Within PBEsol ΔSCF on r2SCAN+rVV10 geometries, an O atom (bonded to Mo) of intact adsorbed MoO2Cl2 on fluorinated m-HfO₂(1̄11) slab with 18.3 F atoms per nm² of surface (adsorption density 0.76 nm⁻²) (remark: its lab check passed, but had no case like this; the surface is metastable, as it has a lower form; a bond of the surface opens) is found to have a core-level O 1s binding energy (from the vacuum level of the adsorbate-free surface, calibrated to one measured line) of 538.53 eV and a core-level O 1s binding-energy shift (relative to the substrate's own line) of 0.70 eV.
Within HSE06 ΔSCF on r2SCAN+rVV10 geometries, a surface O atom (bonded to Si, and to Hf of the adsorbate; 0.3 Å below the adsorbate-free surface's top heavy atom) beside reacted Hf(OiPr)4 (turned into C12H29HfO4 (with H from the slab, on O)) on SiO₂(101) (α-cristobalite, single SiOH: 4.9 nm⁻²) (adsorption density 0.61 nm⁻²) (remark: its lab check passed, but had no case like this; other products may be lower) is found to have a core-level O 1s binding energy (from the vacuum level of the adsorbate-free surface, calibrated to one measured line) of 535.94 eV and a core-level O 1s binding-energy shift (relative to the substrate's own line) of -2.01 eV.